We ran HSE on a carbon–scandium defect pair (C(O)–Sc(Hf)) in monoclinic HfO2 (space group P21/c) (charge +1, spin 1, on the O site with 3 Hf at a mean 2.08 Å, about C1 symmetry, nucleus: Hf with 7 O at 2.03 to 2.32 Å, 3.16 Å from the atom with the most spin) (remark: the ground state is unsure; the isotropic part lacks core polarization) and found that its isotropic ¹⁷⁷Hf hyperfine coupling a is 17.0 MHz and its axial ¹⁷⁷Hf hyperfine coupling b (A∥ = a + 2b) is 1.18 MHz.